Cu(111) (clean surface), C atom (bonded to 2 C and Si) of intact adsorbed SiPh(OMe)3, coverage = 0.67/nm2 by r2SCAN+rVV10 => C-C bond distance 1.41 Å, interatomic distance between bonded C and Si atoms 1.84 Å, vertical distance above the highest heavy atom of the adsorbate-free surface 2.6 Å